Compound, Symmetry, Theory, Remark, Enthalpy of mixing ΔH_mix from the Cmcm end members CaMn2NP and CaMn2NAs [meV/atom], Poisson's ratio νH in the Hill approximation, Longitudinal wave velocity of the polycrystalline aggregate [km/s], S-wave velocity of the polycrystalline material [km/s], Debye temperature derived from elastic moduli [K]
Ca2Mn4N2AsP, Amm2, DFT-PBEsol, not the ground state, -0.416, 0.289, 6.895, 3.759, 533.1